DFT results

r²SCAN+rVV10 gives Cu$_2$GeSTe$_2$ (space group Cc) a bulk modulus B$_0$ of 63 GPa.
DFT (r2SCAN) gives Ba$_2$O$_9$SrTi$_3$ (space group Cmm2) a theoretical direct gap E$_g$^dir of 2.54 eV.